OH-terminated amorphous Al$_2$O$_3$ (7.2 OH nm⁻²), MoO2Cl2 adsorbed on a full inhibitor layer of CF3C2H4SH (bound by CF3C2H4SH + OH* → C3H4SF3* + H2O; 2.7 per nm²), A = 1.11 nm² per cell
functional: transition-state theory on rev-vdW-DF2//r2SCAN+rVV10
remark: not checked against measurements; one patch of a glass that a learned potential made; the slab has a lower form; with estimated vibrations
Arrhenius activation energy of molecular desorption (400 °C): 1.04 eV
log10 of the rate constant of molecular desorption in s⁻¹ (250 °C): 7.2
log10 of the rate constant of molecular desorption in s⁻¹ (400 °C): 9.5
log10 of the rate constant of molecular desorption in s⁻¹ (550 °C): 10.9

dissociative attachment process e + HfCl$_3$(OH) → Cl + HfCl$_2$(OH)⁻ in the gas phase
functional: B2GP-PLYP-D3(BJ)//ωB97X-D3(BJ)
remark: not checked against measurements
thermochemical threshold energy at 0 K: 4.23 eV

amorphous form of In$_2$O$_3$, O atom (neighbours In at 2.07 Å (which has 5 O), In at 2.08 Å (6 O), In at 2.10 Å (5 O); 2.94 Å from the defect) at an O vacancy (charge +2; the missing O was bonded to 3 In; nearest metals In at 2.4 Å, In at 2.6 Å, In at 2.8 Å, In at 3.8 Å and In at 3.9 Å)
functional: r²SCAN
remark: not checked against measurements; a learned potential made the glass; without the cell's charged background, about 0.2 eV higher per unit of positive charge; with the core hole its sign may differ
initial-state O 1s binding-energy shift (relative to its element's mean in the defect-free film): 0.01 eV
initial-state O 1s binding-energy shift (relative to the same atom without the defect): 0.42 eV

4H-SiC(0001), with one OH on each top Si atom, etch step (*C)3Si(OH) + H2O(g) + H2O(g) → (*C)2Si(OH)2 + *CH + H2O(g) (H2O breaking the Si-C back bond, with a second H2O as the proton's relay), 0.98 nm² cell
functional: r2SCAN+rVV10
remark: on the hexagonally stacked one of this polytype's two terraces; the saddle covers only a later part of the step
change in the cell's outward dipole (at the transition state, from the surface before the step): 0.02 e Å

amorphous form of InGaZnO$_4$, O atom (bonded to 2 In and 1 Ga; 3.65 Å from the defect) at interstitial H (charge +1; as a hydroxyl; nearest metals In at 2.3 Å, Ga at 2.4 Å, In at 2.5 Å, Ga at 2.6 Å and Ga at 2.9 Å)
functional: LAK on r2SCAN geometries
remark: such values missed their lab check; a learned potential made the glass
quadrupole coupling C_Q of ¹⁷O: 3.74 MHz

surface reaction CH$_3$NH_ads → CH$_3$_ads + NH_ads over Mo(110)
functional: harmonic transition-state theory on rev-vdW-DF2
remark: this method missed its lab check on barriers
log10 of the forward rate constant in s⁻¹ (200 °C): 1.1
log10 of the forward rate constant in s⁻¹ (300 °C): 3.2
log10 of the forward rate constant in s⁻¹ (400 °C): 4.7
log10 of the backward rate constant in s⁻¹ (300 °C, per site at unit coverages): -9.3

Co(CO)$_3$(NO)* on Co/Si-terminated CoSi(100) precovered with 20.5 Co*/nm², in-plane cell area 1.17 nm²
functional: optB88-vdW//rev-vdW-DF2
remark: the same calculation in rev-vdW-DF2 missed its lab check on clean surfaces; an adsorbed state may be short-lived; it may split as it lands
adsorption energy (negative if bound): -3.62 eV

an interstitial O2 molecule in amorphous In-Zn oxide (In:Zn = 1:5)
functional: HSE06
remark: a learned potential made the glass; not checked against measurements, and a related check on crystals missed
standard deviation over sites beside voids of the transition level (-1/-2): 0.47 eV

gas-phase ion-pair formation e⁻ + SnMe3(acac) → SnMe3⁺ + acac⁻ + e⁻, acac: acetylacetonato
functional: PBE0-D3(BJ)//ωB97X-D3(BJ)
remark: not checked against measurements
thermochemical threshold energy at 0 K: 6.75 eV

dissociation step CHOH(ad) → CH(ad) + OH(ad) on β-Mo$_2$N(001) with mixed Mo/N termination
functional: rev-vdW-DF2
remark: not checked against measurements; the program warned about an electronic state
reaction energy (each species adsorbed separately): -1.72 eV

H-passivated AlN(0001), except at the reaction site, reaction SiH4(g) + NH2* → NH(SiH3)* + H2(g) (exchange with a surface group; the molecule's Si atom gives one of its own H atoms to the leaving group, and takes the surface's) at a surface Al atom, H-covered to 0.75 monolayer, next to an H-covered Al, 1.00 nm² periodic surface cell
functional: r2SCAN+rVV10
remark: not checked against measurements; the surface rearranged as it relaxed
reaction energy (from the separated reactants to the separated products): -0.47 eV

Al$_3$Ni$_5$ (Cmmm, #65), 0.2 at.% Ni excess, a < b
functional: PBEsol + dilute-defect thermodynamics
remark: the same calculation in r2SCAN missed its lab check on diffusion in compounds; a lower path may exist
effective activation energy at 300 °C of diffusion by the divacancy, formation plus migration (along c): 3.55 eV
effective activation energy at 300 °C of diffusion by the Al interstitial, formation plus migration (along c): 5.74 eV

beta-Si3N4 (P63/m), Ga on Si's site, charge -1, atom: N with 2 Si at 1.68 Å and 1 Ga at 1.88 Å, 1.9 Å from the defect
functional: PBEsol ΔSCF on r2SCAN geometries
remark: such values missed their lab check
core-level N 1s binding-energy shift (relative to the same site in the perfect crystal): -1.24 eV
core-level N 1s binding-energy shift (relative to the mean over N's sites in the perfect crystal): -1.15 eV

In-Ga-Zn oxide (amorphous, 1:3:6 metal atomic ratio), O atom (bonded to 4 Zn; 3.45 Å from the defect) at interstitial H (charge -1; as a hydroxyl; nearest metals Zn at 2.5 Å, Zn at 2.5 Å, Zn at 2.6 Å, Zn at 2.8 Å and Zn at 3.0 Å)
functional: r²SCAN
remark: not checked against measurements; a learned potential made the glass; it may ionize in a larger cell; metals trap two of the electrons, and in HSE06 such forms are almost never as stable as charge +1; without the cell's charged background, about 0.2 eV higher per unit of positive charge; with the core hole its sign may differ
initial-state O 1s binding-energy shift (relative to its element's mean in the defect-free film): -0.49 eV
initial-state O 1s binding-energy shift (relative to the same atom without the defect): -0.24 eV

hydrogenated a-SiCN containing 21 atom % H (Si$_{46}$N$_{32}$C$_{26}$H$_{28}$ supercell), reaction Si-H + H2O → Si-OH + H2 of one molecule with one Si-H bond, scission of one typical 1.48 Å bond, first shell of attacked Si: 1 H + 1 N + 2 C, of departing H: 1 Si
functional: r2SCAN+rVV10
remark: the glass is a bond-switching model; this glass's gap and easiest reactions may be those of defects
zero-point correction to the energy of the molecule beside the bond before it reacts (relative to the free gas and the empty glass): 0.07 eV
zero-point correction to the transition-state energy (relative to the free gas and the empty glass): -0.02 eV
zero-point correction to the reaction energy (from the free gas and the empty glass, with the by-product removed to the gas): -0.15 eV

OH-terminated amorphous SiO$_2$ (4.1 OH nm⁻²), reaction O-H* + HfCp(NMe2)3 → O-Hf(C5H5)(NMe2)2* + HNMe2 (HfCp(NMe2)3 = (cyclopentadienyl)tris(dimethylamido)hafnium) at a full inhibitor layer of bis(dimethylamino)dimethylsilane (bound by SiMe2(NMe2)2 + H* → SiC4H12N* + C2H7N; 2.1 per nm²), less one molecule per cell,, A = 1.45 nm², P = 10 Pa
functional: transition-state theory on r2SCAN+rVV10
remark: not checked against measurements; one patch of a glass that a learned potential made; the reference layer relaxed to a lower form; the slab has a lower form; with estimated vibrations
Arrhenius activation energy of the reaction from the adsorbed state (250 °C): 0.14 eV
log10 of the prefactor of the reaction from the adsorbed state in s⁻¹ (250 °C): 12.3
log10 of the rate constant of the reaction from the adsorbed state in s⁻¹ (250 °C): 11.0
log10 of the reverse rate constant in s⁻¹ (250 °C): 4.7
log10 of the reaction probability per collision (250 °C): -0.8